Calculated properties

According to r2SCAN+rVV10, one CO molecule in densified amorphous SiO2 (at one cell's bottleneck, in a ring of 8 Si and 8 O atoms, centred 1.67 Å from the nearest atom of the undisturbed glass, closest contact C to O 2.42 Å, at the transition state) (remark: the glass is a bond-switching model) has a largest harmonic wavenumber of the guest species with the host immobilized of 2120 cm⁻¹, a 2nd highest harmonic normal-mode frequency of the gas species with the glass network fixed of 340 cm⁻¹, a rigid-host harmonic frequency ω of guest mode 3 (in descending order of frequency) of 330 cm⁻¹, a harmonic vibrational frequency of the guest's 4th highest mode with the glass atoms frozen of 230 cm⁻¹ and a harmonic vibrational frequency of the guest's 5th highest mode with the glass atoms frozen of 200 cm⁻¹.
According to HSE06-D3//r2SCAN+rVV10, thiophene adsorbed on hydroxylated monoclinic HfO2(-111), with 2.3 terminal OH and 2.3 bridging OH per nm² (molecular adsorbate, areal density 0.76 nm⁻²) (remark: not checked against measurements) has an adsorption energy (negative if bound) of -0.99 eV.
According to transition-state theory on rev-vdW-DF2//r2SCAN+rVV10, the reaction SbH3(g) → SbH2* + H* (dissociative adsorption) at the two atoms of one dimer (bare Si and bare Si) on otherwise H-passivated Si(001)-2×1 surface (2.36 nm² surface cell) (remark: r2SCAN+rVV10 missed its lab check on barriers) has a log10 of the reaction rate per free site in s⁻¹ from the gas at 1 Torr and 600 °C of 4.3, a log10 of the reaction rate per free site in s⁻¹ from the gas at 1 Torr and 800 °C of 4.1, a log10 of the reaction rate per free site in s⁻¹ from the gas at 1 Torr and 1000 °C of 4.0, a log10 k (s⁻¹) for barrier crossing from the adsorbed state, 400 °C of 10.8, a log10 k (s⁻¹) for barrier crossing from the adsorbed state, 600 °C of 11.3 and a log10 k (s⁻¹) for barrier crossing from the adsorbed state, 800 °C of 11.6.
At the rev-vdW-DF2 level, the surface reaction SiH4_ads → SiH3_ads + H_ads on Rh(111) with 9.9 × 10¹⁴ cm⁻² of preadsorbed Si (surface cell area 1.01 nm²) shows a Si-H separation at the saddle point for the dissociating bond of 1.67 angstrom, an imaginary frequency of the transition state (magnitude, rigid slab) of 305 cm⁻¹, a q_Bader(ads) at the TS of -0.12 e and a ZPE(TS) − ZPE(reactant state) of -0.08 eV.
According to transition-state theory on HSE06-D3(BJ)//r2SCAN+rVV10, the reaction Si-H* + SiMe3(NMe2) → Si-NMe2* + SiHMe3 (SiMe3(NMe2) = (dimethylamino)trimethylsilane) on hydrogen-terminated 4H-SiC(0001) surface with one H bonded to each topmost Si (surface cell area 0.98 nm², p = 10 Pa) (remark: r2SCAN+rVV10 missed its lab check on sticking probabilities; on the hexagonally stacked one of this polytype's two terraces; with estimated vibrations) has a lg(r_net / s⁻¹) per site, competing pathways excluded, T = 150 °C of -36.2, a lg(r_net / s⁻¹) per site, competing pathways excluded, T = 250 °C of -29.8, a lg(r_net / s⁻¹) per site, competing pathways excluded, T = 350 °C of -25.4 and a lg(r_net / s⁻¹) per site, competing pathways excluded, T = 450 °C of -22.2.
According to RPBE//r2SCAN+rVV10, the reaction HfCl4 → HfCl3* + Cl* on clean (110) surface of molybdenum (1.12 nm² supercell) (remark: r2SCAN+rVV10 missed its lab check on barriers; an unconfirmed saddle) has an activation barrier relative to the adsorbed state of 0.07 eV and a TS energy relative to separated reactants of -0.92 eV.
At the r2SCAN+rVV10//rev-vdW-DF2 level, cyclopentadiene adsorbed on N/Ti-terminated TiN(100) (remark: the same calculation in rev-vdW-DF2 missed its lab check on binding energies) shows a harmonic Gibbs free energy of adsorption at 10 Pa and 200 °C of 0.39 eV, a harmonic Gibbs free energy of adsorption at 10 Pa and 300 °C of 0.63 eV and a harmonic Gibbs free energy of adsorption at 10 Pa and 400 °C of 0.87 eV.
According to ωB97M-V//ωB97X-D3(BJ), the gas-phase reaction RuO4 + SiF(OSiH3)3 → RuO3(OSi(OSiH3)3)F (second reactant: a molecular model of a fluoride; surface modeled: silica) (remark: not checked against measurements; the saddle lies below the product; a lower saddle may exist) has a ΔH‡(298 K) relative to separated reactants on the singlet surface of 127.8 kJ mol⁻¹.
According to HSE06 on r2SCAN geometries, an In atom (neighbours O at 2.16, 2.16, 2.16, 2.18, 2.27 and 2.38 Å; nearest metal Ga at 2.97 Å; 2.6 Å from the defect) at interstitial H (charge +1; as a hydroxyl; nearest metals In at 2.6 Å, In at 2.7 Å, Zn at 2.7 Å, Zn at 2.8 Å and Zn at 3.0 Å) in In-Ga-Zn oxide (amorphous, 2:1:2 metal atomic ratio) (remark: such values missed their lab check, which had only other elements; a learned potential made the glass) has a quadrupole coupling constant C_Q of ¹¹⁵In of -142 MHz and a η_Q of 0.74.
According to transition-state theory with Eckart tunneling on r2SCAN-D4//ωB97X-D3(BJ), the gas-phase ligand exchange Ru(C2H5)Cp(CO)2 + Al(CH3)2Cl → RuCpCl(CO)2 + Al(C2H5)(CH3)2 (remark: not checked against measurements) has a base-10 logarithm of the limiting high-pressure rate constant k_∞ in cm³ molecule⁻¹ s⁻¹ at 100 °C of -33.7, a base-10 logarithm of the limiting high-pressure rate constant k_∞ in cm³ molecule⁻¹ s⁻¹ at 200 °C of -30.0, a base-10 logarithm of the limiting high-pressure rate constant k_∞ in cm³ molecule⁻¹ s⁻¹ at 300 °C of -27.5 and a base-10 logarithm of the limiting high-pressure rate constant k_∞ in cm³ molecule⁻¹ s⁻¹ at 400 °C of -25.7.
According to scalar-relativistic ωB97M-V, an isolated neutral Mg–Mo atom pair (b = 0 trajectory on the lowest electronic state found, as a function of relative translational energy) (remark: not checked against measurements) has a classical turning point at 1000 eV of 0.501 angstrom and a classical turning point at 3000 eV of 0.3298 angstrom.
At the scalar-relativistic r2SCAN level, an isolated neutral Ar–Ga atom pair (b = 0 trajectory on the lowest electronic state found, as a function of relative translational energy) (remark: not checked against measurements) shows a classical turning point at 1 eV of 2.225 angstrom, a classical turning point at 3 eV of 1.907 angstrom, a classical turning point at 10 eV of 1.570 angstrom, a classical turning point at 30 eV of 1.282 angstrom, a classical turning point at 100 eV of 0.975 angstrom and a classical turning point at 300 eV of 0.722 angstrom.
At the LAK on r2SCAN geometries level, a Zn atom (bonded to 4 O; to 5 O without the defect; 3.77 Å from the defect) at an O vacancy (charge 0; the missing O was bonded to 1 In, 1 Ga and 1 Zn; nearest metals Zn at 1.5 Å, Ga at 1.7 Å, In at 2.7 Å, Zn at 3.2 Å and Zn at 3.4 Å) in amorphous In-Ga-Zn oxide (In:Ga:Zn = 5:1:6) (remark: such values missed their lab check; a learned potential made the glass; it may ionize in a larger cell) shows a C_Q (e²qQ/h) of ⁶⁷Zn of 15.9 MHz.
At the B2GP-PLYP-D3(BJ)//ωB97X-D3(BJ) level, the gas-phase dissociative ionization e⁻ + NiCl2(cod) → NiCl2⁺ + cod + 2 e⁻ (cod: 1,5-cyclooctadiene) (remark: not checked against measurements; a ground state's spin is unsure) shows a thermochemical threshold E_th(0 K) of 12.73 eV.
According to binary-encounter-Bethe (BEB) theory on Hartree-Fock orbitals with an ωB97M-V threshold, gaseous GaMe2(NHMe) (name: dimethyl(methylamido)gallium) (remark: not checked against measurements) has a total cross section for ionization by electron impact at 10 eV of 0.267 Å², a total cross section for ionization by electron impact at 12 eV of 0.801 Å², a total cross section for ionization by electron impact at 15 eV of 1.96 Å², a total cross section for ionization by electron impact at 20 eV of 5.18 Å², a total cross section for ionization by electron impact at 30 eV of 9.66 Å² and a total cross section for ionization by electron impact at 50 eV of 13.4 Å².
According to ωB97M-V//ωB97X-D3(BJ), the gas-phase reaction between Al(CH3)2Cl and atomic H yielding Al(CH2)(CH3)Cl and H2 by abstraction has a quantum tunnelling correction factor at 100 °C from the Eckart model for the highest transition state of 4.6, a quantum tunnelling correction factor at 200 °C from the Eckart model for the highest transition state of 2.5, a quantum tunnelling correction factor at 300 °C from the Eckart model for the highest transition state of 1.9 and a quantum tunnelling correction factor at 400 °C from the Eckart model for the highest transition state of 1.6.